DFT results

Formula & Space group & Case & Method & Isotropic average of κph at T = 300 K from the Peierls-Boltzmann equation at the PBEsol level [W m-1 K-1] & Lowest directional κL at 300 K from the PBEsol phonon Boltzmann transport equation [W m-1 K-1] & Lattice thermal conductivity anisotropy κ_max/κ_min at 300 K (PBEsol, BTE) & Mean relative phonon linewidth at 300 K (BTE, PBEsol) [%] & Fraction of lattice thermal conductivity due to wave-like tunneling at 300 K from the Boltzmann transport equation with PBEsol [%] & lab value \\
\hline
Tl2Ni2O7 & Fd-3m & temperature: 300 & Boltzmann equation in PBEsol & 5.48 & 5.48 & 1.00 & 1.84 & 9.50 & - \\
wulfenite (PbMoO4) & I41/a & temperature: 300 & Boltzmann equation in PBEsol & 1.38 & 1.27 & 1.13 & 4.79 & 23.59 & thermal conductivity 1.5 W/(m K) (same along a and c) \\
ScSbO₄ & Cmmm & temperature: 300 & Boltzmann equation in PBEsol & 28.89 & 17.33 & 2.53 & 1.08 & 0.86 & - \\
ordered K₀.₇₅Li₀.₂₅Si & Pnma & temperature: 300 & Boltzmann equation in PBEsol & 0.57 & 0.54 & 1.10 & 5.10 & 36.00 & - \\
CaSn₄Te₅ & I4/m & temperature: 300 & Boltzmann equation in PBEsol & 2.29 & 2.00 & 1.44 & 3.66 & 12.27 & - \\
Cs₂PbGe & I4̄2d & temperature: 300 & Boltzmann equation in PBEsol & 0.20 & 0.19 & 1.08 & 6.71 & 51.91 & - \\
CuSbTeSe & Pnma & temperature: 300 & Boltzmann equation in PBEsol & 0.91 & 0.49 & 3.05 & 4.57 & 13.99 & - \\
Ag₂CdSiTe₄ & I4̄2m & temperature: 300 & Boltzmann equation in PBEsol & 1.24 & 1.10 & 1.19 & 3.96 & 6.90 & - \\
scheelite-type PbWO4 & I41/a & temperature: 300 & Boltzmann equation in PBEsol & 1.42 & 1.34 & 1.09 & 4.51 & 22.69 & - \\